Computed values

chlorinated monoclinic HfO2(-111), with 2.3 terminal Cl and 6.9 bridging Cl per nm², intact adsorbed MeOH, coverage 0.76 per nm²; r2SCAN on r2SCAN+rVV10 geometries; vacuum level (VL) shift due to the adsorbate, referenced to the adsorbate-free surface -0.52 eV